tetragonal PtNiSi (P4/nmm, No. 129) / PET-OMat-S (machine-learned potential) / ΔE_f: -0.65 eV atom⁻¹
Zr8Rh2FeNi (P422), 1 + 1 superlattice / r²SCAN / theoretical density: 7.556 g cm⁻³ / nearest-neighbor distance averaged over all atoms: 2.739 Å / lattice parameter a: 6.420 Å / unit cell dimension c: 5.600 Å / average distance between Fe and its 10 nearest neighbours: 2.742 Å / average distance between Ni and its 10 nearest neighbours: 2.800 Å
tetragonal NiPdSi (P4/nmm, No. 129) / HSE / electronic density of states near the Fermi level (within about 0.4 eV): 0.115 states/eV per atom
Ga2TeSe, sheet / PBEsol+D3(BJ) (remark: doubtful) / ionization energy: 4.98 eV
Nb2Al3Pt3 (Pmmn), 2 + 2 superlattice / r²SCAN+SOC / electronic density of states near the Fermi level (within about 0.4 eV): 0.606 states/eV per atom
tetragonal LaVO4 (I41/amd) / WC (remark: doubtful) / harmonic average of the effective mass of holes over crystal directions: 3.944 m_e
orthorhombic NiTlCsSe2 (Imm2, No. 44) / PBEsol+DMFT / calculated VBM–CBM gap: 0.38 eV
monoclinic GaAlMgSe4 (P2, No. 3), periodic 2/2 multilayer / SCAN (remark: doubtful: it includes the strain energy of another functional's geometry) / ΔE_f: -0.99 eV atom⁻¹
tetragonal NiSiGe (P4/nmm, No. 129), periodic 1/1 multilayer / GGA-PBEsol / calculated VBM–CBM gap: 0.00 eV
Zr2PdAuGa2 (P-6m2), 1 + 1 superlattice / GGA-PBEsol / mean atomic volume: 17.2 Å³ per atom
tetragonal AuCsSe2 (P4/mbm, No. 127) / GGA-PBEsol / mean atomic volume: 31.6 Å³ per atom
wurtzite GaAs (P63mc) / r²SCAN-L / harmonic average of the effective mass of holes over crystal directions: 0.125 m_e; vs experimental value: GaAs (zinc blende, F-43m): hole mass 0.5 m_e
cubic AlPd3 (Pm-3m, No. 221) / HSE / calculated VBM–CBM gap: 0.00 eV
monoclinic VZn2Se2S2 (C2, No. 5), periodic 1/1 multilayer / SevenNet-l3i5 (machine-learned potential) / elastic-constant Debye temperature T_D: 243.6 K
tetragonal Pt2SrSb2 (P4/nmm, No. 129) / GGA-PBEsol / electronic density of states near the Fermi level (within about 0.4 eV): 0.480 states/eV per atom
tetragonal ordered Zr0.5Hf0.5O2 (I4_1/a, No. 88) / HLE17 (remark: doubtful: a label or description may not fit the structure that was computed) / calculated VBM–CBM gap: 4.53 eV